{"formula": "amorphous mixed oxide of indium, gallium and zinc in the atomic proportions 3:1:1", "case": "O atom (bonded to 2 In and 1 Zn; to 3 In and 1 Zn without the defect; 1.45 Å from the defect) at interstitial H (charge +1; as a hydroxyl; nearest metals In at 2.5 Å, Ga at 2.6 Å, Zn at 2.6 Å, In at 2.6 Å and In at 2.7 Å)", "xc": "r²SCAN", "remark": "such values missed their lab check; a learned potential made the glass", "¹⁷O QCC (C_Q) [MHz]": 3.19, "asymmetry parameter η of the electric field gradient tensor": 0.78}
{"formula": "OH-terminated α-cristobalite SiO2(101) with 4.9 single Si-OH groups per nm²", "case": "band of the O-H stretch of hydrogen-bonded OH bonded to Hf (one mode per cell) at the reacting site before the step O-Hf(C5H5)(OH)2* + H2O → O-Hf(OH)3* + CpH (earlier: HfCp(NMe2)3 binds at O-H and loses NMe2 as HNMe2, then H2O replaces the grafted group's NMe2 with OH, releasing HNMe2 (twice)), 1.6 nm² cell", "xc": "r2SCAN+rVV10", "remark": "not checked against measurements", "out-of-plane IR intensity per cell [km/mol]": 81}
{"formula": "hexagonal tantalum disilicide (TaSi2)", "sg": "P6222", "case": "C40 structure, in shear on (0001) along [-12-10], other stresses relaxed", "xc": "r²SCAN", "bond length d of the most stretched Si–Si pair at a shear strain of 0% [Å]": 2.547, "bond length d of the most stretched Si–Si pair at a shear strain of 1.4% [Å]": 2.557, "bond length d of the most stretched Si–Si pair at a shear strain of 3.5% [Å]": 2.573, "bond length d of the most stretched Si–Si pair at a shear strain of 7% [Å]": 2.605, "bond length d of the most stretched Si–Si pair at a shear strain of 10.5% [Å]": 2.644, "bond length d of the most stretched Si–Si pair at a shear strain of 14% [Å]": 2.690}
{"formula": "clean (10-10) surface of AlN", "case": "O atom (bonded to C, and to Al of the surface; O-C 1.21 Å, O-surface Al 1.87 Å; one of 2 alike) of intact adsorbed Mo(CO)6, coverage 1.08 per nm²", "xc": "r2SCAN+rVV10", "remark": "a bond of the surface opens", "height above the topmost non-hydrogen atom of the adsorbate-free surface [Å]": 1.9}
{"formula": "unsupported (0001) nanosheet of 6 cation layers taken from the wurtzite polymorph of GaN (P6_3mc)", "case": "2×2 cell, with 4 × (F⁻ added on the positive face and H⁺ added on the negative face) per 35 Å² cell", "xc": "PBEsol on r2SCAN+rVV10 geometries", "remark": "not checked against measurements; the relaxation didn't fully converge; unsure, as the film's gap is nearly or fully closed in r2SCAN+rVV10; sensitive to the arrangement of H", "vacuum level step across the film (positive-polarization side minus negative-polarization side) [eV]": 6.11}
{"formula": "gold (Au)", "case": "Nb(Au)-V(Au) pair, in the lowest form on its migration path", "xc": "GGA-PBEsol", "remark": "this method missed its lab check", "defect relaxation volume [Å3]": -6.6}
{"formula": "(111) surface of iridium with 25% of its fcc hollows occupied by oxygen in a 2×2 superstructure", "case": "Cr atom (in C4CrO4; bonded to 4 C, and to 3 Ir of the surface) of reacted Cr(CO)6 (split into C4CrO4 (on Ir), CO2 (with O from the slab, with no bond to the surface) and CO (on Ir)), coverage 0.98 per nm²", "xc": "r2SCAN on r2SCAN+rVV10 geometries", "remark": "other products may be lower", "Cr Bader charge (ground state) [e]": 1.16, "Q_Bader of Cr (final state, incl. core-hole charge) [e]": 0.91, "screening electrons gained by the adsorbate with the core hole (Bader count, which overstates charge transfer)": 0.97}
{"formula": "β-Si3N4(0001) with 6.0 × 10¹⁴ F/cm² and 6.0 × 10¹⁴ NH/cm²", "case": "etch step (*N)2SiF2 + H2O(g) → (*N)SiF2(OH) + *NH (H2O breaking the Si-N back bond; once the site has reacted with 1 HF; the site also has a dative bond to *NH2), 1.50 nm² cell", "xc": "transition-state theory on r2SCAN+rVV10", "remark": "this method missed its lab check on barriers; a higher saddle may lie on the way; a lower path may exist", "log10 reaction rate (s⁻¹ per free site, from gas, 1 Torr, 25 °C)": -10.4, "log10 reaction rate (s⁻¹ per free site, from gas, 1 Torr, 250 °C)": -5.4, "log10 reaction rate (s⁻¹ per free site, from gas, 1 Torr, 600 °C)": -2.7, "common logarithm of the rate coefficient in s⁻¹ for crossing the barrier from the adsorbed state at 25 °C": -7.1, "common logarithm of the rate coefficient in s⁻¹ for crossing the barrier from the adsorbed state at 250 °C": 0.4, "common logarithm of the rate coefficient in s⁻¹ for crossing the barrier from the adsorbed state at 600 °C": 4.4}
{"formula": "Ru(0001)/a-SiO2/Ru(0001) MIM structure with 1.1 added oxygen atoms per nm²", "case": "O atom (bonded to 1 Si at 1.60 Å and 1 Ti at 1.82 Å with an angle of 155°; bonded to the added Ti; 3.8 Å into the amorphous SiO2 from the electrode's outer plane) at Ti on Si's site (2.6 Å into the amorphous SiO2 from the electrode's outer plane) in a stack", "xc": "PBEsol ΔSCF on r2SCAN geometries", "remark": "atoms' shifts narrowly missed their lab check; one small model of the interface", "O 1s CLS vs. the same atom with the defect absent [eV]": -1.30, "O 1s core-level shift in the initial-state approximation, with respect to the same atom in the absence of the defect [eV]": -0.39, "screening part of the defect-induced O 1s core-level shift (same atom, with vs. without the defect) [eV]": -0.91}
{"formula": "gas-phase dissociative electron attachment e⁻ + NbF4(OiPr) → NbF3(OiPr) + F⁻", "xc": "r2SCAN-D4//ωB97X-D3(BJ)", "remark": "not checked against measurements", "thermodynamic threshold (T = 0 K) [eV]": 2.30}
{"formula": "a-In-Zn-O (cation ratio In:Zn = 2:1)", "case": "Zn atom (bonded to 5 O at 1.91 to 2.36 Å), defect-free, quenched sample 8", "xc": "HSE06 on r2SCAN geometries", "remark": "such values missed their lab check; a learned potential made the glass", "⁶⁷Zn C_Q [MHz]": -23.7}
{"formula": "hydroxylated β-Ga2O3(010) at a terminal OH coverage of 5.8 nm⁻² and a bridging OH coverage of 5.8 nm⁻²", "case": "F atom (bonded to Mo; F-Mo 1.83 Å; one of 2 alike) of intact adsorbed MoF6, coverage 0.73 per nm²", "xc": "HSE06 ΔSCF on r2SCAN+rVV10 geometries", "remark": "its lab check passed, but had no case like this; at best metastable, as a reacted form is lower; a bond of the surface opens; less sure, as electrons probably drifted into a level that the hole pulls down", "F 1s BE (vs. E_vac of the adsorbate-free surface, one-point calibration to experiment) [eV]": 690.88}
{"formula": "o-Hf0.75Zr0.25O2 (Pca2₁, polar) with 6.25% of O sites vacant and uncompensated", "case": "stress-free, one quasi-random Hf24Zr8O60 cell, uniform polarization reversal with oxygen crossing the cation planes, through Pbcm", "xc": "r2SCAN+rVV10", "remark": "not checked against measurements", "ferroelectric switching barrier [meV per formula unit]": 120.4, "energy of the switched state relative to the initial state, with the dopant sites unchanged [meV per formula unit]": 8.8, "spontaneous polarization P_s (half the switched charge along c) [μC/cm²]": 64.8}
{"formula": "clean Cu(111) surface", "case": "surface Cu atom (bonded to 9 Cu, and to 2 C of the adsorbate; 0.1 Å above the adsorbate-free surface's top heavy atom; one of 2 alike) beside reacted LaCp3 (split into C10H10La (on Cu) and C5H5 (on Cu)), coverage 1.14 per nm²", "xc": "PBEsol ΔSCF on r2SCAN+rVV10 geometries", "remark": "its lab check passed, but had no case like this; other products may be lower", "Cu 2p3/2 binding energy (referenced to the Fermi level, calibrated to one measured line) [eV]": 932.72, "XPS chemical shift of Cu 2p3/2 from the substrate component [eV]": -0.09}
{"formula": "reactant complex of the gas-phase abstraction Ir(EtCp)(CO)2 + O → Ir(cyclo[C(CHCH3)CHCHCHCH])(CO)2 + OH", "case": "triplet", "xc": "PBE0-D3(BJ)//ωB97X-D3(BJ)", "remark": "not checked against measurements", "enthalpy change from the free reactants at 298 K [kJ mol⁻¹]": -54.3}
{"formula": "reaction HfHCpCl* → HfHCl* + (Cp)* on Hf/N-terminated HfN(100)", "xc": "rev-vdW-DF2", "remark": "this method missed its lab check; close to its periodic image, so may depend on the cell's size; a much lower path may exist; DFT didn't follow the whole path", "reaction barrier measured from the adsorbed reactant [eV]": 1.54}
{"formula": "low-density amorphous InGaZnO4 (4.75 g/cm³)", "case": "9 O atoms (those within 4 Å of the defect) at an O vacancy (charge +2; the missing O was bonded to 1 In and 3 Zn; nearest metals Zn at 2.0 Å, Zn at 2.5 Å, In at 2.5 Å, Zn at 2.9 Å and Zn at 3.2 Å)", "xc": "r²SCAN", "remark": "not checked against measurements; a learned potential made the glass; without the cell's charged background, about 0.2 eV higher per unit of positive charge", "mean O 1s ΔBE (initial state, same atoms, defective minus defect-free) [eV]": 0.08}
{"formula": "HfO2/Si(001)", "case": "O atom (bonded to 3 Hf at 2.03 to 2.16 Å; 4.6 Å from the defect's centre; 4.4 Å into the amorphous HfO2 from the interface) at a Si dangling bond (backed by three Si) with added O (charge -1; 0.1 Å into the amorphous HfO2 from the interface) in a stack", "xc": "HSE06", "remark": "one small model of the interface", "O IAO charge (ground state) [e]": -0.77}
{"formula": "fluorine-passivated Ge(100)-2×1 surface with one fluorine atom on each dimer atom", "case": "etch step (*Ge)GeF3 + H2O(g) → *GeH + GeF3(OH)(g) (H2O breaking the last Ge-Ge back bond; once the site has reacted with 2 F2), 1.28 nm² cell", "xc": "HSE06-D3(BJ)//r2SCAN+rVV10 with a ωB97M-V cluster correction", "remark": "r2SCAN+rVV10 missed its lab check on barriers; a barrierless path may exist; a higher saddle may lie on the way; may include the relief of strain in an etched pit; other bonds change too; the saddle covers only a later part of the step; the saddle covers only part of the step", "reverse activation energy relative to the adsorbed products [eV]": 1.06}
{"formula": "polar orthorhombic Hf0.5Zr0.5O2 (Pca2₁) with N on 3.12% of anion sites, charge-compensated by vacancies on 1.56% of O sites", "case": "(001) film at -2% biaxial strain, one quasi-random Hf16Zr16O61N2 cell, lowest unconstrained path found for polarization reversal in 32 formula units", "xc": "r2SCAN+rVV10", "volume per cation site at the transition state [Å3]": 32.75, "calculated bandgap (at the transition state) [eV]": 3.47}
{"formula": "clean (110) surface of RuAl", "case": "surface Ru atom (bonded to 6 Al and 4 Ru, and to Mg of the adsorbate; level with the adsorbate-free surface's top heavy atom; one of 2 alike) beside intact adsorbed MgCp2, coverage 1.00 per nm²", "xc": "RPBE ΔSCF on r2SCAN+rVV10 geometries", "remark": "its lab check passed, but had no case like this; partly dissociated, with a bond stretched by over 18%; at best metastable, as a reacted form is lower", "XPS chemical shift of Ru 3d5/2 from the substrate component [eV]": -0.12}
{"formula": "hydroxylated monoclinic ZrO2(001), with 7.5 bridging OH per nm²", "case": "surface Zr atom (bonded to 6 O, and to O of the adsorbate; 1.1 Å below the adsorbate-free surface's top heavy atom) beside the adsorbed product of the step O-HfCl3* + H2O → O-HfCl2(OH)* + HCl (earlier: HfCl4 binds at O-H and loses Cl as HCl), coverage 0.93 per nm²", "xc": "r2SCAN+rVV10", "remark": "the product may have lower forms", "smallest bond length d(Zr–O) [Å]": 2.08, "largest bonded Zr–O distance [Å]": 2.28, "Zr–O(ads) bond length [Å]": 2.22}
{"formula": "amorphous mixed oxide of indium, gallium and zinc in the atomic proportions 1:3:6", "case": "Zn atom (bonded to 4 O; 3.53 Å from the defect) at an O vacancy holding two H (charge +2; as one H on metal and a hydroxyl; the missing O was bonded to 1 Ga and 3 Zn; nearest metals Ga at 1.6 Å, Zn at 2.1 Å, Zn at 2.1 Å, Zn at 2.6 Å and In at 3.4 Å)", "xc": "LAK on r2SCAN geometries", "remark": "such values missed their lab check; a learned potential made the glass; the sign means little, as η is near 1", "⁶⁷Zn C_Q [MHz]": 12.4}
{"formula": "amorphous mixed oxide of indium, gallium and zinc in the atomic proportions 2:3:1", "case": "In atom (with a share of the trapped electrons; neighbours O at 2.18, 2.25, 2.25, 2.37 and 2.42 Å; nearest metal Ga at 2.65 Å; 5.7 Å from the defect) at interstitial H (charge -1; as a hydroxyl; nearest metals Ga at 2.3 Å, Ga at 2.4 Å, In at 2.7 Å, In at 2.8 Å and In at 3.0 Å)", "xc": "r²SCAN", "remark": "such values missed their lab check, which had only other elements; a learned potential made the glass; metals trap two of the electrons, and in HSE06 such forms are almost never as stable as charge +1; includes a lasting rearrangement of the glass", "nuclear quadrupole interaction constant C_Q(¹¹⁵In) [MHz]": -223, "asymmetry parameter η of the electric field gradient tensor": 0.45}
{"formula": "a-In-Ga-O (cation ratio In:Ga = 2:1)", "case": "O atom (bonded to 3 In and 1 Ga at 2.04 to 2.25 Å), defect-free, quenched sample 3", "xc": "r²SCAN", "remark": "such values missed their lab check; a learned potential made the glass; the sign means little, as η is near 1", "¹⁷O QCC (C_Q) [MHz]": 2.09, "asymmetry parameter η of the electric field gradient tensor": 0.95}
{"formula": "hexagonal indium nitride (InN)", "sg": "P63mc", "case": "wurtzite structure, in shear on (0001) along [1-100], other stresses relaxed", "xc": "r²SCAN", "remark": "this method missed its lab check", "theoretical shear strength at the first true-stress peak [GPa]": 10.6, "theoretical strength as a fraction of the shear modulus (τ_th/μ)": 0.209}
{"formula": "Si(100)-(2×1), with one H on each dimer atom", "case": "etch step (*Si)2(*SiH)SiI + I2(g) → (*Si)(*SiH)SiI2 + *SiI (I2 breaking the Si-Si back bond), 1.18 nm² cell", "xc": "r2SCAN+rVV10", "remark": "this method missed its lab check on barriers; a lower path may exist", "activation barrier relative to the adsorbed reactants [eV]": 1.54, "energy of the transition state with respect to the infinitely separated reactants [eV]": 1.13, "reverse barrier height [eV]": 0.57, "overall energy barrier (largest rise from any state to a later one) [eV]": 1.54}
{"formula": "the reaction Mo((CH3)3CN)2Cl2* → Mo((CH3)3CN)Cl2* + (CH3)3CN* on Mo(110) precovered with 9.1 CO per nm²", "case": "1.75 nm² cell", "xc": "RPBE//rev-vdW-DF2", "remark": "the barrier may be far too high, as the path may not begin at the reactant's lowest pose; the surface itself rearranges; the layer rearranges into a higher form than its reference, and a lower one may exist; the clean surface was searched harder than the layer; only an estimate, as no saddle converged", "transition-state energy relative to that on the clean surface, both referenced to the gas phase [eV]": 4.78}
{"formula": "alpha-alumina", "sg": "R-3c", "case": "Ca(Al)-La(Al) pair, charge 0, spin 1/2, about C1 symmetry, nucleus: O with 4 Al at 1.84 to 1.98 Å, 2.74 Å from the atom with the most spin", "xc": "HSE06", "l = 1 component of the spin population in the atom's PAW sphere [electrons]": 0.017}
{"formula": "wz-GaN:Ca,Ti with 16.7% Ca and 16.7% Ti as percentages of all cation sites", "case": "(0001) film at +2% biaxial strain, one quasi-random Ga32Ca8Ti8N48 cell, uniform polarization reversal through the layered hexagonal structure", "xc": "r2SCAN+rVV10", "mean anion displacement relative to the cations [Å]": 1.120, "effective charge of an anion over its travel [e]": -3.15}
{"formula": "pristine (-111) facet of m-HfO2", "case": "Cl atom (bonded to Mo, and to Hf of the surface; Cl-Mo 2.60 Å, Cl-surface Hf 2.65 Å) of intact adsorbed MoOCl4, coverage 0.76 per nm²", "xc": "HSE06 ΔSCF on r2SCAN+rVV10 geometries", "remark": "its lab check passed, but had no case like this", "Cl 2p3/2 BE (vs. E_vac of the adsorbate-free surface, one-point calibration to experiment) [eV]": 203.81}
{"formula": "reaction Al(N(CH3)2)Cl* → Al(N(CH3)2)* + Cl* on Al/Cu-terminated θ-CuAl2(101)", "xc": "r2SCAN+rVV10//rev-vdW-DF2", "remark": "the same calculation in rev-vdW-DF2 missed its lab check", "reaction barrier measured from the adsorbed reactant [eV]": 0.86}